When Mg6Bi2AsN (space group Fm-3m) is calculated with HSE, the calculated band gap is 0.75 eV.

When Sc₄Ge₃ (space group I4̄3d) is calculated with HSE, the calculated band gap is 0.00 eV.

We ran HSE on C₁₀H₇Br₂NO₃S (space group P1̄) and found that its calculated band gap is 3.56 eV.

When La₁₅GdO₂₄ (space group C2) is calculated with HSE, the calculated band gap is 4.96 eV.